First-principles data

formation of Si(OH)2(CF3)(OP(O)(OH)2) and SiH3(OH) from H3PO4 and Si(OH)2(CF3)(OSiH3) in water, pure water as a continuum only, non-dissociated solutes at 1 mol/L
functional: PBE0-D3(BJ)/SMD//B3LYP-D4
remark: checked against only a few measurements
ΔG of reaction (25 °C): 19.1 kJ mol⁻¹

aqueous reaction S(O)2(OH)(OOH) + H16O2Si10 (SMILES O[Si]1(O)[SiH]2[SiH2][SiH]3[SiH2][SiH]([SiH2]2)[SiH2][SiH]1[SiH2]3) → H2SO4 + H16O3Si10 (SMILES O[Si]1(O)O[SiH]2[SiH2][SiH]3[SiH2][SiH]([SiH2]2)[SiH2][SiH]1[SiH2]3), pure water as a continuum only, non-dissociated solutes at 1 mol/L
functional: DLPNO-CCSD(T)/CBS//B3LYP-D4 plus ωB97M-V/SMD solvation
remark: checked against only a few measurements
ΔG of reaction (25 °C): -542.3 kJ mol⁻¹

formation of P(O)(OH)2(OGe(OH)2(GeH3)) and GeH3(OH) from H3PO4 and Ge(OH)2(GeH3)(OGeH3) in water, pure water as a continuum only, non-dissociated solutes at 1 mol/L
functional: PBE0-D3(BJ)/SMD//B3LYP-D4
remark: checked against only a few measurements
ΔG of reaction (25 °C): -12.4 kJ mol⁻¹

the aqueous reaction H2O + SiF3(CH2OH) → CH3OH + SiF3(OH), undissociated molecules at 1 mol/L in pure water, no explicit solvent
functional: LC-ωPBE-D3(BJ)/SMD//B3LYP-D4
remark: checked against only a few measurements
ΔG of reaction (25 °C): -106.0 kJ mol⁻¹